- C8H18N2Te4 (C2/m), under an applied pressure of 0.5 GPa: rVV10 min. optical phonon freq. at Γ (imag. as negative) -45.77 cm^-1
- NiCo2 (Fd-3m): MACE-MPA-0 (machine-learned potential) min. optical phonon freq. at Γ (imag. as negative) -56.72 cm^-1
- Pd2AgSb (P4/mmm): optPBE-vdW min. optical phonon freq. at Γ (imag. as negative) -32.58 cm^-1
- LiAgSO4 (I-4): MACE-MPA-0 (machine-learned potential) min. optical phonon freq. at Γ (imag. as negative) 68.66 cm^-1
- La4Zn2Ga (R-3m): PET-MAD-S 1.6 (machine-learned potential) min. optical phonon freq. at Γ (imag. as negative) 43.28 cm^-1
- Ag2CdSnSe3Te (Cm): GGA-PBEsol min. optical phonon freq. at Γ (imag. as negative) 26.32 cm^-1
- C18H12ClN3O3 (P-1): rVV10 min. optical phonon freq. at Γ (imag. as negative) 22.47 cm^-1
- Mg2In3 (R-3m): GGA-PBEsol min. optical phonon freq. at Γ (imag. as negative) 40.54 cm^-1
- CoNiAgCu (Pmm2): GGA-PBEsol min. optical phonon freq. at Γ (imag. as negative) 99.45 cm^-1
- K4F3Br (Pmmm): vdW-DF-cx min. optical phonon freq. at Γ (imag. as negative) -50.18 cm^-1
- TiNb2Pb (P42/mmc): HISS min. optical phonon freq. at Γ (imag. as negative) 64.84 cm^-1
- ZrTaPd8 (Cmmm): MACE-MPA-0 (machine-learned potential) min. optical phonon freq. at Γ (imag. as negative) 76.70 cm^-1
- MgNiGa (I4mm): r²SCAN min. optical phonon freq. at Γ (imag. as negative) 172.8 cm^-1
- C2H9N11O8 (C2/c): r2SCAN+D3(BJ) min. optical phonon freq. at Γ (imag. as negative) 31.98 cm^-1
- InAl4P4Sb (Imm2): SevenNet-l3i5 (machine-learned potential) min. optical phonon freq. at Γ (imag. as negative) 57.60 cm^-1
- Nb3RhCo4Ir4 (P2/m): PET-OMat-S (machine-learned potential) min. optical phonon freq. at Γ (imag. as negative) 92.27 cm^-1
- C5H11NO2 (P21/c), under an applied pressure of 4 GPa: r2SCAN+D3(BJ) min. optical phonon freq. at Γ (imag. as negative) 57.34 cm^-1
- LiVRhTl (F-43m): r²SCAN min. optical phonon freq. at Γ (imag. as negative) 163.8 cm^-1
- Ca4Zn2As2BiSb (Cm): PET-OMAD-S+D3(BJ) (machine-learned potential) min. optical phonon freq. at Γ (imag. as negative) 50.41 cm^-1
- Ni3Au2AgBi2 (Amm2): PET-OMat-S (machine-learned potential) min. optical phonon freq. at Γ (imag. as negative) 27.35 cm^-1
- Ag7Al (Fmmm): GGA-PBEsol min. optical phonon freq. at Γ (imag. as negative) 60.08 cm^-1
- Ca2CoAlO6 (C2/m): SevenNet-0 (machine-learned potential) min. optical phonon freq. at Γ (imag. as negative) -119.2 cm^-1
- ZrTaMo6 (Amm2): GGA-PBEsol min. optical phonon freq. at Γ (imag. as negative) 143.1 cm^-1
- SnBi2HfO6 (R3): MACE-MPA-0 (machine-learned potential) min. optical phonon freq. at Γ (imag. as negative) 58.00 cm^-1